Formula	Symmetry	System	Functional	Result
ordered CoGe0.25Si0.75	R3, #146	+3% (0001) biaxial strain	PET-OMAD-S (machine-learned potential)	E_strain 21.94 meV per atom; average of the two in-plane principal stresses (tension taken as positive) 10.31 GPa
NiPd2PtSi4	P4mm, #99	-2.4% (001) biaxial strain	DFT (PBEsol)	E_strain 15.11 meV per atom; average of the two in-plane principal stresses (tension taken as positive) -7.494 GPa
Co2Ni3Si10	Immm	+2.4% uniaxial strain along [010]	MACE-MPA-0 (machine-learned potential)	E_strain 2.590 meV per atom; σ (uniaxial, tension positive) 2.646 GPa
cubic perovskite ZrBaO3	-	ε_[111] = +2.4%, uniaxial	PET-MAD-S 1.6 (machine-learned potential)	E_strain 5.582 meV per atom; σ (uniaxial, tension positive) 4.998 GPa